Calculated properties

## SrNi₄In₂ (I4/mcm), Sn on the In site (SnIn), 1 in 8
r2SCAN meta-GGA results
cell parameter a: 7.865 Å
lattice constant c: 7.827 Å
⟨d_NN⟩ (dopant site, 8-fold coordination): 2.640 Å
relative change in volume per atom: -0.447 %

## Ga₅AlAsSb₅ (Pm), B on the Ga site (BGa) (site 5 of 5), 1 in 20
r2SCAN meta-GGA results
cell parameter a: 7.386 Å
b: 4.265 Å
lattice constant c: 10.44 Å
⟨d_NN⟩ (dopant site, 4-fold coordination): 2.310 Å
relative change in volume per atom: -1.713 %